Simulation summary

We ran r²SCAN on Al-site Ba (Ba_Al) in CuAu-I Ga0.5Al0.5As (ordered alloy) and found that its Ba–As nearest-neighbour bond length for charge 0 is 2.92 Å, its off-center displacement of Ba (charge state 0) is 0.89 Å, its Ba–As nearest-neighbour bond length for charge -1 is 2.97 Å and its off-center displacement of Ba (charge state -1) is 0.76 Å.